| Crystal | Symmetry | System | Functional | Cell volume per atom [Å3/atom] |
|---|---|---|---|---|
| CaBe2Ge2-type ThNi2P2 | - | +1.5% equibiaxial strain in (100) | PBEsol | 14.9 |
| Sc2Ru3Pd3C2 | P-4m2 | - | r2SCAN | 13.8 |